Calculated properties

r2SCAN meta-GGA predicts that the 13 O atoms (those within 4 Å of the defect) at an O vacancy (charge 0; the missing O was bonded to 1 In and 3 Zn; nearest metals Zn at 1.5 Å, Zn at 2.0 Å, Zn at 2.4 Å, In at 2.5 Å and Zn at 3.1 Å) in a-InZnO (In:Zn = 1:5) (remark: not checked against measurements; a learned potential made the glass) has a mean O 1s binding energy shift in the initial-state approximation, relative to the same atoms without the defect of 0.07 eV.
r2SCAN meta-GGA predicts that the 15 O atoms (those within 4 Å of the defect) at an O vacancy with one H 2.1 Å away (charge -1; as H on metal; the missing O was bonded to 2 In and 1 Ga; the metals nearest to the vacant site are Ga at 1.6 Å, In at 2.0 Å, In at 2.2 Å, In at 3.7 Å and Ga at 3.7 Å) in a-InGaO (In:Ga = 1:1) (remark: not checked against measurements; a learned potential made the glass; it may ionize in a larger cell; metals trap two of the electrons, and in HSE06 such forms are almost never as stable as charge +1; without the cell's charged background, about 0.2 eV higher per unit of positive charge) has a mean O 1s binding energy shift in the initial-state approximation, relative to the same atoms without the defect of -0.12 eV.
r2SCAN meta-GGA predicts that the 12 non-hydroxyl O atoms (those within 4 Å of the defect) at interstitial H (charge +1; as a hydroxyl; nearest metals Ga at 2.5 Å, Zn at 2.6 Å, Zn at 2.7 Å, Ga at 2.8 Å and Zn at 3.0 Å) in a-GaZnO (Ga:Zn = 1:2) (remark: not checked against measurements; a learned potential made the glass; includes a lasting rearrangement of the glass; without the cell's charged background, about 0.2 eV higher per unit of positive charge) has a mean O 1s binding energy shift in the initial-state approximation, relative to the same atoms without the defect of 0.04 eV.
r2SCAN meta-GGA gives the 13 O atoms (those within 4 Å of the defect) at an O vacancy (charge 0; the missing O was bonded to 2 Ga and 1 Zn; nearest metals Ga at 1.5 Å, Ga at 1.6 Å, Zn at 2.7 Å, Ga at 3.0 Å and Ga at 3.5 Å) in amorphous In-Ga-Zn-O (In:Ga:Zn = 1:4:1) (remark: not checked against measurements; a learned potential made the glass) a mean O 1s binding energy shift in the initial-state approximation, relative to the same atoms without the defect of 0.24 eV.
r2SCAN meta-GGA gives the 11 O atoms (those within 4 Å of the defect) at an O vacancy (charge 0; the missing O was bonded to 1 Ga and 3 Zn; nearest metals Ga at 1.4 Å, Zn at 1.7 Å, Zn at 1.7 Å, Zn at 2.3 Å and Zn at 3.3 Å) in amorphous In-Ga-Zn oxide (In:Ga:Zn = 1:1:2) (remark: not checked against measurements; a learned potential made the glass) a mean O 1s binding energy shift in the initial-state approximation, relative to the same atoms without the defect of 0.03 eV.
r2SCAN meta-GGA predicts that the 14 O atoms (those within 4 Å of the defect) at an O vacancy (charge +2; the missing O was bonded to 3 Ga; nearest metals Ga at 2.3 Å, Ga at 2.3 Å, Ga at 2.9 Å, Ga at 3.0 Å and Zn at 3.3 Å) in a-GaZnO (Ga:Zn = 5:1) (remark: not checked against measurements; a learned potential made the glass; includes a lasting rearrangement of the glass; without the cell's charged background, about 0.2 eV higher per unit of positive charge) has a mean O 1s binding energy shift in the initial-state approximation, relative to the same atoms without the defect of 0.22 eV.
r2SCAN meta-GGA predicts that the 12 O atoms (those within 4 Å of the defect) at an O vacancy (charge +2; the missing O was bonded to 3 Ga; nearest metals Ga at 1.7 Å, Ga at 1.9 Å, Ga at 2.5 Å, Ga at 3.3 Å and Zn at 3.3 Å) in amorphous Ga-Zn oxide (Ga:Zn = 2:1) (remark: not checked against measurements; a learned potential made the glass; includes a lasting rearrangement of the glass; without the cell's charged background, about 0.2 eV higher per unit of positive charge) has a mean O 1s binding energy shift in the initial-state approximation, relative to the same atoms without the defect of 0.30 eV.
r2SCAN meta-GGA gives the 12 non-hydroxyl O atoms (those within 4 Å of the defect) at interstitial H (charge -1; as a hydroxyl; nearest metals Zn at 2.5 Å, Zn at 2.7 Å, In at 2.8 Å, Zn at 2.8 Å and In at 3.1 Å) in a-InZnO (In:Zn = 1:2) (remark: not checked against measurements; a learned potential made the glass; it may ionize in a larger cell; metals trap two of the electrons, and in HSE06 such forms are almost never as stable as charge +1; includes a lasting rearrangement of the glass; without the cell's charged background, about 0.2 eV higher per unit of positive charge) a mean O 1s binding energy shift in the initial-state approximation, relative to the same atoms without the defect of -0.11 eV.
r2SCAN meta-GGA gives the 11 O atoms (those within 4 Å of the defect) at interstitial H (charge -1; as H on metal; nearest metals Ga at 1.5 Å, In at 2.7 Å, Ga at 2.8 Å, Ga at 3.5 Å and Ga at 3.6 Å) in a-InGaO (In:Ga = 1:2) (remark: not checked against measurements; a learned potential made the glass; usually not the lowest form at this charge; includes a lasting rearrangement of the glass; without the cell's charged background, about 0.2 eV higher per unit of positive charge) a mean O 1s binding energy shift in the initial-state approximation, relative to the same atoms without the defect of 0.05 eV.
r2SCAN meta-GGA gives the 102 O atoms in amorphous In-Zn oxide (In:Zn = 5:1) (defect-free, quenched sample 7) (remark: not checked against measurements; a learned potential made the glass) an initial-state O 1s BE shift vs. the overall O mean, averaged over the 6 atoms with 2 In and 1 Zn nearest neighbors of -0.20 eV, an initial-state O 1s BE shift vs. the overall O mean, averaged over the 8 atoms with 2 In and 2 Zn nearest neighbors of 0.18 eV, a mean initial-state O 1s BE shift of the 22 atoms with 3 In nearest neighbors (vs. the overall O mean) of -0.22 eV, an initial-state O 1s BE shift vs. the overall O mean, averaged over the 26 atoms with 3 In and 1 Zn nearest neighbors of -0.02 eV and a mean initial-state O 1s BE shift of the 38 atoms with 4 In nearest neighbors (vs. the overall O mean) of 0.15 eV.
r2SCAN meta-GGA gives the 19 O atoms (those within 4 Å of the defect) at an O vacancy with one H 2.6 Å away (charge -1; as H on metal; the missing O was bonded to 2 In and 2 Zn; the metals nearest to the vacant site are In at 1.6 Å, In at 1.9 Å, Zn at 2.6 Å, Zn at 2.7 Å and Zn at 2.9 Å) in amorphous In-Ga-Zn oxide (In:Ga:Zn = 5:1:6) (remark: not checked against measurements; a learned potential made the glass; it may ionize in a larger cell; metals trap two of the electrons, and in HSE06 such forms are almost never as stable as charge +1; without the cell's charged background, about 0.2 eV higher per unit of positive charge) a mean O 1s binding energy shift in the initial-state approximation, relative to the same atoms without the defect of -0.17 eV.
r2SCAN meta-GGA gives the 14 O atoms (those within 4 Å of the defect) at interstitial H (charge -1; as H on metal; nearest metals Ga at 1.6 Å, Ga at 2.0 Å, Ga at 2.7 Å, Ga at 2.9 Å and Ga at 2.9 Å) in Ga2O3 in the amorphous phase (remark: not checked against measurements; a learned potential made the glass; usually not the lowest form at this charge; without the cell's charged background, about 0.2 eV higher per unit of positive charge) a mean O 1s binding energy shift in the initial-state approximation, relative to the same atoms without the defect of -0.23 eV.
r2SCAN meta-GGA gives the 15 O atoms (those within 4 Å of the defect) at an O vacancy with one H 2.5 Å away (charge -1; as H on metal; the missing O was bonded to 1 Ga and 2 Zn; the metals nearest to the vacant site are Zn at 1.3 Å, Ga at 1.7 Å, Ga at 2.8 Å, Zn at 2.9 Å and Zn at 3.4 Å) in amorphous In-Ga-Zn-O (In:Ga:Zn = 1:3:6) (remark: not checked against measurements; a learned potential made the glass; metals trap two of the electrons, and in HSE06 such forms are almost never as stable as charge +1; without the cell's charged background, about 0.2 eV higher per unit of positive charge) a mean O 1s binding energy shift in the initial-state approximation, relative to the same atoms without the defect of -0.11 eV.
r2SCAN meta-GGA gives the 12 O atoms (those within 4 Å of the defect) at interstitial H (charge -1; as H on metal; nearest metals Zn at 1.8 Å, Zn at 1.8 Å, Zn at 2.6 Å, Zn at 2.8 Å and Zn at 2.8 Å) in a-GaZnO (Ga:Zn = 1:5) (remark: not checked against measurements; a learned potential made the glass; usually not the lowest form at this charge; without the cell's charged background, about 0.2 eV higher per unit of positive charge) a mean O 1s binding energy shift in the initial-state approximation, relative to the same atoms without the defect of -0.18 eV.
r2SCAN meta-GGA predicts that the 11 O atoms (those within 4 Å of the defect) at an O vacancy (charge 0; the missing O was bonded to 1 Ga and 2 Zn; nearest metals Ga at 1.4 Å, Zn at 1.5 Å, Zn at 2.1 Å, Zn at 3.1 Å and In at 3.5 Å) in amorphous In-Ga-Zn oxide (In:Ga:Zn = 2:1:3) (remark: not checked against measurements; a learned potential made the glass) has a mean O 1s binding energy shift in the initial-state approximation, relative to the same atoms without the defect of 0.05 eV.
PBEsol on HSE06 geometries gives the model's 6 O atoms bonded to four Al in the amorphous Al2O3 in a stack of a-HfO2/a-Al2O3 stack (remark: atoms' shifts narrowly missed their lab check; one small model of the interface) a mean initial-state O 1s binding energy shift relative to the average in the amorphous Al2O3 interior of 0.38 eV, a minimum O 1s binding energy shift without final-state screening, measured from the average line inside the amorphous Al2O3 of 0.00 eV and a highest initial-state contribution to the oxygen 1s binding-energy shift relative to the mean line inside the a-Al2O3 of 0.78 eV.